Computed values

formula & symmetry & system & theory & result \\
\hline
rhombohedral CaBi2TiO6 & R3 & hafnium-on-bismuth substitution (3-fold site), substituted fraction x = 1/6 & DFT-r2SCAN & total spin moment per cell 1 μ_B; largest single-site spin moment (m_max) 0.394 μ_B \\
hexagonal HfCoAl & P-62m & (10-10) surface, 17.7-Å-thick slab & DFT (LDA) & vacuum work function 3.77 eV \\